| Crystal | System | Theory | Remark | Result |
|---|---|---|---|---|
| amorphous HfO₂ with 6.7 OH/nm² | reaction O-H* + HfCl4 → O-HfCl3* + HCl at a full inhibitor layer of butyl(dimethylamino)dimethylsilane (bound by SiMe2(nBu)(NMe2) + H* → SiC6H15* + C2H7N; 2.5 per nm²), less one molecule per cell,, lateral cell area: 1.19 nm² | rev-vdW-DF2//r2SCAN+rVV10 | not checked against measurements; one patch of a glass that a learned potential made | transition-state energy (relative to the separated reactants) -0.39 eV; activation barrier (from the adsorbed state) 1.00 eV; shift of the transition-state energy by the inhibitor (inhibited less uninhibited surface, each at its best site) 0.92 eV; reaction energy (from the separated reactants to the adsorbed products) -0.51 eV; reaction energy (from the separated reactants to the separated products) -0.42 eV |
| pristine (100) surface of TiN | reaction Mo(cht)(CO)3 → C10H7MoO3* + H* (by C-H scission, on the surface's metal atoms; Mo(cht)(CO)3 = tricarbonyl(cycloheptatriene)molybdenum) at a full inhibitor layer of bis(dimethylamino)dimethylsilane (bound by SiMe2(NMe2)2 → SiC4H12N* + C2H6N*; 1.1 per nm²), less one molecule per cell,, lateral cell area: 1.78 nm² | r2SCAN+rVV10 | not checked against measurements | transition-state energy (relative to the separated reactants) -0.77 eV; activation barrier (from the adsorbed state) 1.41 eV; shift of the transition-state energy by the inhibitor (inhibited less uninhibited surface, each at its best site) -0.05 eV; reaction energy (from the separated reactants to the adsorbed products) -1.15 eV |
| clean (111) facet of Cu | reaction HfCp(NMe2)3 → Hf(C5H5)(NMe2)2* + NMe2* (HfCp(NMe2)3 = (cyclopentadienyl)tris(dimethylamido)hafnium) at a full inhibitor layer of butanoic acid (bound by nPrCOOH → C4H7O2* + ½ H2; 6.1 per nm²), lateral cell area: 1.48 nm² | r2SCAN+rVV10 | not checked against measurements; a structure isn't fully relaxed; a surface atom is drawn up, over an unknown barrier; from a constrained structure, not a true saddle; its electronic state is in doubt | transition-state energy (relative to the separated reactants) 3.26 eV; activation barrier (from the adsorbed state) 3.81 eV; shift of the transition-state energy by the inhibitor (inhibited less uninhibited surface, each at its best site) 4.03 eV |
| amorphous SiO₂ with 4.1 OH/nm² | reaction O-[C3H9Si]* + Y(MeCp)3 → O-Y(MeCp)2* + [C3H9Si]MeCp (Y(MeCp)3 = tris(methylcyclopentadienyl)yttrium) at a full inhibitor layer of (dimethylamino)trimethylsilane (bound by SiMe3(NMe2) + H* → SiC3H9* + C2H7N; 2.8 per nm²), lateral cell area: 1.45 nm² | optB88-vdW//r2SCAN+rVV10 | not checked against measurements; a higher saddle may lie on the way; one patch of a glass that a learned potential made; the slab has a lower form | transition-state energy (relative to the separated reactants) 2.55 eV; activation barrier (from the adsorbed state) 3.59 eV |
| amorphous MoO3 with 4.1 OH per nm² (a model of molybdenum's native oxide) | reaction [C2H5O]* + Ru(tmm)(CO)3 → [C2H5O]Ru(tmm)(CO)2* + CO (Ru(tmm)(CO)3 = tricarbonyl(trimethylenemethane)ruthenium) at a full inhibitor layer of ethanol (bound by EtOH + OH* → C2H5O* + H2O; 3.4 per nm²), less one molecule per cell,, 1.46 nm² cell | optB88-vdW//r2SCAN+rVV10 | not checked against measurements; from a constrained structure, not a true saddle; one patch of a glass that a learned potential made | transition-state energy (relative to the separated reactants) 0.93 eV; activation barrier (from the adsorbed state) 1.84 eV |
| clean (110) facet of W | reaction [C8H18O3P]* + MoCl5 → Cl* + [C8H18O3P]MoCl4* at a full inhibitor layer of octylphosphonic acid (bound by OctPO3H2 → PC8H18O3* + ½ H2; 5.4 per nm²), less one molecule per cell,, lateral cell area: 1.48 nm² | r2SCAN+rVV10 | not checked against measurements; from a constrained structure, not a true saddle; the reference layer relaxed to a lower form | transition-state energy (relative to the separated reactants) -2.27 eV |
| Ru(0001) + (2×2)-O_hcp at θ = 1/4 | reaction MoCl5 → MoCl4* + Cl* at a full inhibitor layer of (dimethylamino)trimethylsilane (bound by SiMe3(NMe2) → SiC3H9* + C2H6N*; 1.1 per nm²), lateral cell area: 1.76 nm² | optB88-vdW//r2SCAN+rVV10 | not checked against measurements; the inhibitors move aside, over an unknown barrier | transition-state energy (relative to the separated reactants) -3.15 eV; activation barrier (from the adsorbed state) 0.40 eV; shift of the transition-state energy by the inhibitor (inhibited less uninhibited surface, each at its best site) 0.34 eV; reaction energy (from the separated reactants to the adsorbed products) -3.89 eV |
| clean (111) facet of Pt | reaction Hf(NMe2)4 → Hf(NMe2)3* + NMe2* (Hf(NMe2)4 = tetrakis(dimethylamido)hafnium) at a full inhibitor layer of butylphosphonic acid (bound by BuPO3H2 → PC4H10O3* + ½ H2; 4.8 per nm²), lateral cell area: 1.67 nm² | rev-vdW-DF2//r2SCAN+rVV10 | not checked against measurements; a surface atom is drawn up, over an unknown barrier; from a constrained structure, not a true saddle; the inhibitors move aside, over an unknown barrier | transition-state energy (relative to the separated reactants) 2.64 eV; activation barrier (from the adsorbed state) 3.66 eV; shift of the transition-state energy by the inhibitor (inhibited less uninhibited surface, each at its best site) 5.20 eV |